First-principles data

## non-crystalline InGaZnO4 formed by cooling at 270 kelvin per picosecond, Zn atom (neighbours O at 1.92, 1.95 and 1.97 Å; H at 1.71 Å; nearest metal In at 2.90 Å; 1.71 Å from the defect) at interstitial H (charge -1; as H on metal; nearest metals Zn at 1.7 Å, In at 1.9 Å, Ga at 2.9 Å, In at 3.1 Å and Ga at 3.5 Å)
LAK on r2SCAN geometries results
remark: such values missed their lab check; a learned potential made the glass; usually not the lowest form at this charge; includes a lasting rearrangement of the glass
⁶⁷Zn quadrupole coupling C_Q (eQV_zz/h): 14.6 MHz
asymmetry parameter of the nuclear quadrupole interaction: 0.53